Computed values

[r2SCAN+U] monoclinic Mn2Na3SbO6 (C2/m): average sound velocity v_m = 3.90 km/s, highest acoustic velocity v_max over all propagation directions = 6.82 km/s, minimum sound velocity over all directions = 3.03 km/s, polycrystalline specific acoustic impedance ρv_L = 28.9 MRayl, minimum lattice thermal conductivity at 300 K (Cahill model) = 1.20 W/(m K)
[r2SCAN+rVV10] Ba2ZnSb2 (Ibam): average sound velocity v_m = 2.10 km/s, highest acoustic velocity v_max over all propagation directions = 3.78 km/s, minimum sound velocity over all directions = 1.49 km/s, polycrystalline specific acoustic impedance ρv_L = 18.5 MRayl, minimum lattice thermal conductivity at 300 K (Cahill model) = 0.36 W/(m K)